First-principles data

Within r2SCAN on r2SCAN+rVV10 geometries, an F atom (bonded to Ga of the surface; F-surface Ga 1.74 Å) of reacted XeF2 (split into Xe (on Zn) and 2 × F (on Ga)) on clean a-InGaZnO4 slab (coverage 0.86 per nm²) (remark: one small patch, and a learned potential made the glass; other products may be lower) is found to have a ground-state QTAIM charge of F of -0.71 e, a Q_Bader of F (final state, incl. core-hole charge) of 0.04 e and a number of electrons gained by the adsorbate on core-hole formation from Bader analysis, which overestimates the charge transfer of 0.22.

A C atom (in a molecule with no bond to the surface; bonded to H and 2 N) of intact adsorbed imidazole on silanol-terminated SiO2 (α-cristobalite, (101) face) with 4.9 single ≡Si–OH sites per nm² (coverage 0.61 per nm²) was studied in r2SCAN on r2SCAN+rVV10 geometries, where its ground-state QTAIM charge of C equals 1.08 e, its Q_Bader of C (final state, incl. core-hole charge) equals -0.20 e and its number of electrons gained by the adsorbate on core-hole formation from Bader analysis, which overestimates the charge transfer equals 0.09.

Within HSE, Cu4TlSe3 (space group P4/mmm, No. 123) (r2SCAN structure) is found to have a ⟨v_F⟩ of 4.95 ×10⁵ m/s.

An In atom (bonded to 5 O; to 6 O without the defect; 3.49 Å from the defect) at an O vacancy holding two H (charge 0; as two H on metals; the missing O was bonded to 1 In, 1 Ga and 2 Zn; nearest metals Zn at 1.9 Å, Ga at 1.9 Å, Zn at 2.2 Å, In at 2.8 Å and Ga at 3.4 Å) in a-In–Ga–Zn–O with cation ratio In:Ga:Zn = 3:1:2 was studied in HSE06 on r2SCAN geometries (remark: such values missed their lab check, which had only other elements; a learned potential made the glass), where its C_Q(¹¹⁵In) equals 336 MHz.

Within transition-state theory on HSE06//r2SCAN+rVV10 with r2SCAN+rVV10's prefactor, a single W adatom on bare MgO(100) (remark: the same calculation in r2SCAN+rVV10 missed its lab check on barriers; assumes that the spin changes freely along the path) is found to have a jump rate per path along the easiest diffusion direction at 25 °C of 0.058 s⁻¹, a jump rate per path along the easiest diffusion direction at 100 °C of 36 s⁻¹, a jump rate per path along the easiest diffusion direction at 250 °C of 54000 s⁻¹ and a jump rate per path along the easiest diffusion direction at 400 °C of 3.1e+06 s⁻¹.

the elementary step SiFI3* + * → SiI3* + F* on tetragonal WSi2(112) with Si termination was studied in optB88-vdW//rev-vdW-DF2 (remark: not checked against measurements), where its reaction energy for separately adsorbed reactants and products equals -1.46 eV.

Within r2SCAN+rVV10, tetragonal (P4mm) BaTiO3(001) sandwiched between SrO-terminated SrRuO3(001) electrodes under short-circuit conditions (17 cation planes thick, ending in TiO2, cubic perovskite SrRuO3 strained to fit the film, abrupt single-domain model, with Zr in place of all the outermost cations at its top interface, polarized toward the top interface, at the interface that the polarization points toward) (remark: not checked against measurements) is found to have an interfacial Zr–Sr contact density (Zr in the film, Sr in the electrode) of 25.4 per nm², a min. contact length (film Zr to electrode Sr) of 3.57 angstrom, an average length of interfacial contacts between Zr atoms of the film and Sr atoms of the electrode of 3.57 angstrom, an interfacial Ba–Sr contact density (Ba in the film, Sr in the electrode) of 6.4 per nm², a min. contact length (film Ba to electrode Sr) of 4.45 angstrom and an average length of interfacial contacts between Ba atoms of the film and Sr atoms of the electrode of 4.45 angstrom.

one Ti atom on a free-standing 1H-MoSe2 monolayer with an Se tetravacancy, two adjacent sites vacant in both the top and bottom faces (at the transition state for passing through) was studied in r2SCAN+rVV10, where its absolute out-of-plane displacement from the sheet mid-plane equals 0.82 angstrom, its Q_B(Ti) equals 1.30 e, its Hirshfeld moment on Ti equals 0.51 μ_B, its M_tot equals 0 μ_B, its minimum Ti–Mo distance equals 2.49 angstrom and its minimum Ti–Se distance equals 2.55 angstrom.

O-vacancy defect in a-In-Ga-Zn-O of metal composition In:Ga:Zn = 5:1:6 (atomic) (mean over O sites bonded to 1 Ga + 3 Zn) was studied in r²SCAN (remark: a learned potential made the glass; not checked against measurements), where its ΔE relative to the O-site average, q = +2 equals 0.60 eV.

Within r2SCAN with spin–orbit coupling + Boltzmann transport with a constant mean free path, GaNiHf (space group P-62m, No. 189) (r2SCAN structure) (remark: the same calculation in r2SCAN missed its lab check; may not be converged; so anisotropic that a polycrystal's value can lie far from the mean; numerically unsure, as it hardly conducts in one direction) is found to have an apparent carrier concentration from the magnitude of the mean Hall coefficient at 295 K of 0.111 ×10²² cm⁻³.

the reactant complex of the gas-phase ligand exchange MoO2Br2 + BH3 → MoH(O)2Br + BH2Br (singlet) was studied in ωB97X-D3(BJ), where its entropy relative to the separated reactants at 298 K and 1 bar equals -146.0 J/(mol K), its length of the additional Mo-B bond between the two reactants equals 2.39 angstrom, its Mayer bond order (MBO) of the additional Mo–B bond linking the reactants equals 0.28, its length of the additional O-B bond between the two reactants equals 1.47 angstrom, its Mayer bond order (MBO) of the additional O–B bond linking the reactants equals 0.85 and its net Hirshfeld charge on the first reactant moiety equals 0.09 e.

Within r2SCAN ΔSCF on r2SCAN+rVV10 geometries, a surface Al atom (bonded to 3 N, and to O of the adsorbate; level with the adsorbate-free surface's top heavy atom) beside intact adsorbed MoO2Cl2 on clean AlN(10-10) surface (coverage 1.08 per nm²) (remark: its lab check passed, but had no case like this; partly dissociated, with a bond stretched by over 18%; at best metastable, as a reacted form is lower) is found to have a binding energy offset of the aluminum 2p3/2 photoemission peak from the substrate's own peak of 0.31 eV, an Al 2p3/2 core-level shift excluding final-state screening, relative to the same line of the substrate of 0.13 eV and a screening component of the substrate-referenced aluminum 2p3/2 binding-energy shift of 0.18 eV.

Within optB88-vdW//r2SCAN+rVV10, (cyclopentadienyl)tris(dimethylamido)hafnium adsorbed on a full inhibitor layer of 1,2,4-triazole (bound by triazole + NH2* → C2H2N3* + NH3; 3.4 per nm²), less one molecule per cell, on a-Si3N4 surface bearing 4.3 NH2 groups and 4.3 NH groups per nm² (1.16 nm² cell) (remark: not checked against measurements; one patch of a glass that a learned potential made; the slab has a lower form) is found to have a molecular adsorption energy (negative if bound) of -1.42 eV.

Within optB86b-vdW on r2SCAN geometries, Ru diffusion via vacancies in Ir (space group Fm-3m, No. 225) (on Ir's site, paired with a vacancy of Ir) is found to have a Ru magnetic moment at the saddle point of 0.0 μ_B.

Within LAK, RhSi (space group Pnma, No. 62) (remark: not checked against measurements) is found to have a specific Sharvin conductance, (001) plane of 0.241 ×10¹⁵ S/m², a specific Sharvin conductance, (100) plane of 0.116 ×10¹⁵ S/m², a specific Sharvin conductance, (010) plane of 0.361 ×10¹⁵ S/m², a specific Sharvin conductance, (110) plane of 0.319 ×10¹⁵ S/m², a specific Sharvin conductance, (101) plane of 0.179 ×10¹⁵ S/m² and a specific Sharvin conductance, (011) plane of 0.345 ×10¹⁵ S/m².

SiH4 adsorption on GaN(0001) with F coverage of three quarters relative to the top Ga atoms (coverage 0.95 per nm², intact) was studied in r2SCAN+rVV10 (remark: the slab has an unscreened polarization field; at best metastable, as a reacted form is lower in r2SCAN+rVV10; a bond of the surface opens), where its min. d(H–Ga), adsorbate H to surface Ga equals 1.76 angstrom and its largest change in d(Si–H) from the free to the adsorbed molecule equals 0.067 angstrom.

a 3-layer MoSe2 slab with the stacking sequence AbA BcB AbA (sites lettered from the bottom, anions in capitals, in an applied vertical field D/ε0, positive upward, atoms held fixed) was studied in DFT-LDA (remark: not checked against measurements), where its electronic polarizability per area α_⊥/ε_0 (from the slope of the potential step versus applied field) equals 16.91 angstrom.

Within RPBE//rev-vdW-DF2, the surface reaction C2H6* → 2 CH3* over the Si-terminated (112) plane of tetragonal MoSi2 (remark: not checked against measurements) is found to have a reaction energy for separately adsorbed reactants and products of -1.16 eV.

A C atom (in C2H6N; bonded to 3 H and N; one of 2 alike) of reacted W(NtBu)2(NMe2)2 (split into C10H24N3W (on Ru) and C2H6N (on Ru)) on bare Ru(0001) surface (coverage 0.63 per nm²) was studied in RPBE ΔSCF on r2SCAN+rVV10 geometries (remark: not checked against measurements; other products may be lower), where its core-level C 1s binding-energy shift (relative to C bonded to 3 H and N in gaseous W(NtBu)2(NMe2)2, after adding the adsorbate-free surface's work function) equals -0.92 eV.

Within r2SCAN + Landauer transport, Mg substituting for Ni at the Σ3 (112)[1-10] symmetric tilt grain boundary in CsCl-type NiAl (4.98 solute atoms per nm²) (remark: this method missed its lab check on pure metals' clean boundaries; the solute changed the boundary's structure; may not be converged) is found to have a change in specific resistance relative to the clean grain boundary of 0.131 fΩ m², a specific resistance (resistance × area) of 0.422 fΩ m², an average reflection probability R of 30.6 % and a Landauer conductance per unit cross-sectional area of 0.7264 ×10¹⁵ S/m².

Within r2SCAN with HSE06 band edges + a hydrogenic model with r2SCAN's band mass, interstitial Zn in rutile SnO2 (space group P42/mnm) (remark: a lower state may be missing; the host's gap may be too narrow) is found to have a trap level E_t − E_v (2+/+) of 2.75 eV, a trap depth E_c − E_t (2+/+) of 0.10 eV, a trap level E_t − E_v (+/0) of 2.83 eV and a trap depth E_c − E_t (+/0) of 0.02 eV.

the reaction ScBr* + H* → Sc* + HBr* on Al/Sc-terminated Al3Sc(111) was studied in RPBE//rev-vdW-DF2 (remark: no saddle, and the path may rise further), where its forward barrier on the proposed reaction coordinate, measured from the reactants adsorbed apart from each other equals 2.74 eV.

Within transition-state theory on optB88-vdW//r2SCAN+rVV10, the reaction MoF6 → MoF6* (between the inhibitors) at a full inhibitor layer of butanethiol (bound by BuSH → C4H9S* + ½ H2; 5.6 per nm²), less one molecule per cell, on clean TiN(100) surface (1.78 nm² cell, gas at 10 Pa) (remark: not checked against measurements; from a constrained structure, not a true saddle; the adsorbed precursor is ionized, so this holds only at about one per cell; the inhibitors move aside, over an unknown barrier; the reference layer relaxed to a lower form; the top may be a constrained point on the way into the layer; with estimated vibrations) is found to have a base-10 logarithm of the per-site net rate in s⁻¹ at 250 °C, assuming no competing reactions of 4.2, a base-10 logarithm of the per-site net rate in s⁻¹ at 400 °C, assuming no competing reactions of 4.1 and a base-10 logarithm of the per-site net rate in s⁻¹ at 550 °C, assuming no competing reactions of 3.8.

Within DD-RSH-CAM, Sn replacing Cd in wurtzite CdSe is found to have a nearest-neighbour distance d_NN of Sn (neighbour: Se), charge +2 of 2.54 angstrom, a Sn displacement from the ideal lattice site, charge state +2 of 0.01 angstrom, a nearest-neighbour distance d_NN of Sn (neighbour: Se), charge +1 of 2.68 angstrom and a Sn displacement from the ideal lattice site, charge state +1 of 0.02 angstrom.